## MoRh2Cu intermetallic (#139)
r2SCAN meta-GGA results
volume: 13.6 Å³/atom

## Ta4SnC2P (#187)
r2SCAN meta-GGA results
formation energy: -0.64 eV/atom

## InGaTe5 (Cmc21)
rev-vdW-DF2 results
mean electron effective mass: 0.19 m_e

## Ru4CuAl5 intermetallic (#123)
r2SCAN meta-GGA results
formation energy: -0.67 eV/atom

## LaNiGe3 (I4mm), Sb substituting for Ge (5-fold site), 1 in 15
TM results
density of states within about 0.4 eV of the Fermi level: 0.306 states/eV per atom

## monoclinic aluminum orthoniobate, (110) facet, 7.2 Å slab
r2SCAN meta-GGA results
electron affinity: 3.27 eV

## magnesium orthostannate (Mg2SnO4) (#55)
HSE06 hybrid DFT results
theoretical band gap: 4.75 eV

## lanthanum cobalt nitride LaCoN3 (#12), (010) facet, 8.0 Å slab
r2SCAN meta-GGA results
electron affinity: 2.27 eV